First-principles data

[r2SCAN+rVV10] (0001) LaF3, reaction La* + 3 F* + 3 Zn(C2H5)2(g) → La vacancy + La(C2H5)3(g) + 3 ZnF(C2H5)(g) at a top La atom (originally bonded to 9 F), surface area of 1.33 nm² per cell (remark: this method missed its lab check on which materials etch): net reaction energy per atom removed = 10.69 eV